Computed values

trigonal MoSeTe (P-3m1)
functional: rVV10
mass density: 7.037 g cm⁻³
nearest-neighbor distance averaged over all atoms: 2.685 Å
lattice constant a: 3.486 Å
c lattice constant: 13.57 Å
mean bond length between the Mo site and its 6 nearest neighbours: 2.685 Å